Computed values

GaS (R-3m), Te substituting for Ga, 1 in 14 by PET-OMat-S+D3(BJ) (machine-learned potential) -> energy of substitution 3.24 eV
Sc5C (R-3m) by DFT-r2SCAN -> density of states within about 0.4 eV of the Fermi energy 1.224 states/eV per atom
CaFeOSe (Pnma), V_Ca (q = 0), 32-atom supercell, elemental reference states by DFT-PBEsol -> defect formation enthalpy ΔH_f 3.90 eV
AgRh8W3 (P-1), middle pair by vdW-DF3-opt1 -> density of states within about 0.4 eV of the Fermi energy 0.721 states/eV per atom
HfO4V (P2/c), Hf_V (q = 0), 24-atom supercell, elemental reference states by r2SCAN+D3(BJ) (remark: doubtful: it includes the strain energy of another functional's geometry) -> defect formation enthalpy ΔH_f -2.78 eV
Ge6Hf5Mo5 (P321), Al_Ge (next to 2 Ge, 5 Hf and 4 Mo), 1/12 substitution by DFT-PBEsol -> energy of substitution 0.61 eV
BiCaRh (Pnma), (100) face, film thickness 14.6 Å by r2SCAN+SOC -> density of states within about 0.2 eV of the Fermi energy 0.533 states/eV per atom
Sb2SeY3 (P-3m1) by DFT-PBEsol -> min. optical phonon freq. at Γ (imag. as negative) 86.63 cm⁻¹
gamma-H4NBr (P4/nmm), sheet, 2 layers by HSE06+D3 -> geometric thickness (center to center of the outermost atoms) 7.563 Å, average layer-to-layer distance 4.212 Å
Rb4AuICl2 (P2/m), Br substituting for Cl (site 2 of 2), 1 in 8 by DFT-PBEsol -> energy of substitution 0.23 eV
AuIn2NiPd (P3m1) by MACE-MPA-0 (machine-learned potential) -> min. optical phonon freq. at Γ (imag. as negative) 64.22 cm⁻¹
DyS, (110) film, about 8 Å thick by DFT-PBEsol (remark: not the ground state) -> E_vac − E_F 2.64 eV
FeGa2Y8 (C2/m), (110) face, film thickness 9.5 Å by WC -> density of states within about 0.2 eV of the Fermi energy 1.255 states/eV per atom
neodymium arsenate (I4_1/a) by DFT-r2SCAN -> largest on-site spin moment 2.922 μB
Ga2PTi6 (P-62m), Hf_Ti (12-fold site), 1/18 substitution by DFT-PBEsol -> energy of substitution 0.45 eV
Sc2Se2Te (Immm), (100) face, film thickness 5.9 Å by HSEsol -> computed band gap 0.84 eV
imiterite (Ag2HgS2) (P21/c) by DFT-HSE06 -> E_form -0.16 eV atom⁻¹
Pt2NiSi4 (R-3m) by HSE12s -> density of states within about 0.2 eV of the Fermi energy 0.267 states/eV per atom
AgAu (Pmma) by DFT-r2SCAN -> atomic volume 17.4 Å³ per atom
HgS2Te3Zn4 (R3m), (11-20) face, film thickness 8.3 Å by DFT (LDA) (remark: doubtful: it includes the strain energy of another functional's geometry) -> surface energy γ 0.36 J m-2
BaIr2In5 (Immm), (100) surface, 10.9 Å film by DFT-r2SCAN -> surface energy γ 0.93 J m-2
AlGaSe3, Sn_Ga in a sheet, 1/6 substitution by BEEF-vdW -> IP 5.84 eV
Co2HfNiSi5 (P3m1) by vdW-DF3-opt2 -> density of states within about 0.4 eV of the Fermi energy 0.384 states/eV per atom
chalcopyrite copper gallium telluride (I-42d), Mo_Cu, 1/16 substitution by DFT-r2SCAN -> unit-cell parameter a 6.045 Å, c lattice constant 12.09 Å, average distance from the dopant site to its 4 nearest neighbors 2.616 Å, relative change in volume per atom 1.040 %
CaPd2In7 (I4/mmm), (100) surface, 9.2 Å film by PET-OMat-S (machine-learned potential) -> surface energy γ 0.59 J m-2
Na3Ca3AlSb4 (P63mc), neutral H interstitial, 44-atom cell by DD-RSH-CAM -> computed maximum bandgap in the neighbourhood of the Fermi energy 0.796 eV, largest on-site spin moment 0.064 μB
As3GaIn4N2 (C2/m) by DFT-r2SCAN -> mean N–neighbor distance (6 nearest neighbors) 2.517 Å, mean As–neighbor distance (6 nearest neighbors) 2.764 Å
AlIrTa (P-62m), (10-10) face, film thickness 19.3 Å by DFT-r2SCAN -> mean NN distance 2.626 Å, slab thickness between the outermost nuclei 17.41 Å, shortest interatomic distance 2.500 Å
φ-AgIn2 (I4/mcm), Ru_In, with 6.25% ruthenium by OFR2 -> density of states within about 0.4 eV of the Fermi energy 0.434 states/eV per atom
NiSb3Zr5 (P6_3/mcm), Au_Ni, 1/4 substitution by DFT-HSE06 -> energy of substitution -0.21 eV
RbCaVI4Cl2 (C2) by DFT-r2SCAN -> avg. NN distance (Cl) 2.389 Å, avg. NN distance (I) 2.807 Å
Hf2MgO5 (Cmcm), (001) face, film thickness 5.2 Å by HSE06@PBE -> computed minimum direct band gap 5.229 eV